Task: estimate the GGA-PBEsol result for the (110) facet of MoGeSi (I4mm, no. 107) (6.9 Å thick).
Answer: surface energy 2.2 J/m²

Q: What does r²SCAN give for the (0001) facet of phenacite-type Ge3N4 (6.2 Å thick) (remark: doubtful: it includes the strain energy of another functional's geometry)?
A: The surface energy is 2.2 J/m².

Task: estimate the GGA-PBEsol result for the (010) facet of WRuO4 (Cmmm, no. 65) (6.8 Å thick).
Answer: surface energy 1.2 J/m²

Task: estimate the GGA-PBEsol result for the (100) facet of CuMgS2 (C2/m, no. 12) (6.7 Å thick).
Answer: surface energy 0.5 J/m²

Q: What does SevenNet-0 (machine-learned potential) give for the (10-10) surface of wurtzite CuI (P63mc) (10.9 Å film)?
A: The surface energy is 0.1 J/m².

Task: estimate the EAM (force field) result for the (11-20) surface of FeCoPt (P3m1) (4.0 Å film).
Answer: surface energy 2.6 J/m²

Q: What does GGA-PBE give for the (010) surface of ZrTa (Cmmm) (7.2 Å film) (remark: doubtful: it includes the strain energy of another functional's geometry)?
A: The surface energy is 1.6 J/m².

Q: What does revPBE+D3 give for the (11-20) facet of InAlAsSb (R3m, no. 160) (4.3 Å thick) (remark: doubtful: it includes the strain energy of another functional's geometry)?
A: The surface energy is 0.5 J/m².

Q: What does EAM (force field) give for the (110) facet of CoPdNi (I4mm, no. 107) (9.2 Å thick)?
A: The surface energy is 1.8 J/m².

Q: What does PET-OMat-S (machine-learned potential) give for the (11-20) facet of Cd5S3SeTe (R3m, no. 160) (4.2 Å thick)?
A: The surface energy is 0.2 J/m².

Task: estimate the r²SCAN result for the (001) surface of In (Im-3m) (5.7 Å film) (remark: doubtful: it includes the strain energy of another functional's geometry).
Answer: surface energy 0.5 J/m²
Experiment gives In (phase not stated) a mean surface energy of 0.674 J/m² (high temperature, printed temperature unit doubtful).

Task: estimate the MACE-MPA-0+D3(BJ) (machine-learned potential) result for the (110) surface of ZrSnS4 (Imma) (10.2 Å film).
Answer: surface energy 0.6 J/m²

Q: What does PET-OMat-S (machine-learned potential) give for the (11-20) facet of CoFe (R-3m, no. 166) (5.1 Å thick)?
A: The surface energy is 2.4 J/m².

Task: estimate the GGA-PBEsol result for the (110) surface of beta-Sn (I41/amd) (10.5 Å film) (remark: doubtful: it includes the strain energy of another functional's geometry).
Answer: surface energy 0.6 J/m²
As measured, Sn (I41/amd) has a mean surface energy of 0.673 J/m² (at melting point, in vacuum, zero creep).

Task: estimate the WC result for the (001) surface of C54 TiSi2 (Fddd) (6.4 Å film) (remark: doubtful: it includes the strain energy of another functional's geometry).
Answer: surface energy 2.1 J/m²

Q: What does MACE-MPA-0 (machine-learned potential) give for the (001) surface of Sr2CuO4 (I4/mmm) (18.6 Å film)?
A: The surface energy is 0.5 J/m².

Q: What does MACE-MPA-0 (machine-learned potential) give for the (010) facet of Ta2O5 (Cmmm, no. 65) (6.6 Å thick)?
A: The surface energy is 0.7 J/m².

Task: estimate the GGA-PBEsol result for the (11-20) facet of Hg5S3Se2 (R3m, no. 160) (6.4 Å thick).
Answer: surface energy 0.2 J/m²

Q: What does GGA-PBEsol give for the (0001) facet of alpha-Ti2O3 (6.9 Å thick)?
A: The surface energy is 1.8 J/m².

Task: estimate the GGA-PBEsol result for the (001) facet of TaNSe (P21/c, no. 14) (5.6 Å thick).
Answer: surface energy 1.2 J/m²

Task: estimate the SevenNet-0 (machine-learned potential) result for the (010) facet of MgZnO2 (Cm, no. 8) (6.5 Å thick).
Answer: surface energy 1.1 J/m²

Q: What does revTPSS give for the (110) facet of zincblende GaAs (4.0 Å thick) (remark: doubtful: it includes the strain energy of another functional's geometry)?
A: The surface energy is 0.5 J/m².
Measurements on it find a surface energy of 0.76 J/m² (single crystal, (110) face, double cantilever beam).

Q: What does r²SCAN give for the (110) facet of AgPdAl2 (Fm-3m, no. 225) (11.1 Å thick) (remark: doubtful: it includes the strain energy of another functional's geometry)?
A: The surface energy is 1.0 J/m².

Task: estimate the SevenNet-0+D3(BJ) (machine-learned potential) result for the (100) facet of In3Ga2Sb5 (C2, no. 5) (15.1 Å thick).
Answer: surface energy 0.6 J/m²

Q: What does vdW-DF2 give for the (11-20) facet of Zn2STe (P3m1, no. 156) (6.1 Å thick)?
A: The surface energy is 0.3 J/m².

Q: What does DFT-LDA give for the (001) facet of Nb3Au2 (I4/mmm, no. 139) (7.6 Å thick) (remark: doubtful: it includes the strain energy of another functional's geometry)?
A: The surface energy is 2.0 J/m².

Task: estimate the DFT-LDA result for the (110) facet of zincblende ZnS (F-43m, no. 216) (11.6 Å thick) (remark: doubtful: it includes the strain energy of another functional's geometry).
Answer: surface energy 0.6 J/m²

Q: What does PET-MAD-S 1.6 (machine-learned potential) give for the (11-20) facet of Ga2NP (R3m, no. 160) (3.5 Å thick)?
A: The surface energy is 0.5 J/m².

Q: What does rev-vdW-DF2 give for the (001) facet of rocksalt ScN (18.1 Å thick) (remark: doubtful: it includes the strain energy of another functional's geometry)?
A: The surface energy is 1.5 J/m².

Q: What does PBEsol+D3 give for the (001) facet of rutile-type CaBr2 (4.4 Å thick) (remark: doubtful: it includes the strain energy of another functional's geometry)?
A: The surface energy is 0.3 J/m².

Task: estimate the vdW-DF-cx result for the (111) facet of Al2Ti (Fm-3m, no. 225) (17.8 Å thick) (remark: doubtful: it includes the strain energy of another functional's geometry).
Answer: surface energy 1.6 J/m²

Q: What does GGA-PBE give for the (111) surface of Mo3Ni (Pm-3m) (8.8 Å film) (remark: doubtful: it includes the strain energy of another functional's geometry)?
A: The surface energy is 2.6 J/m².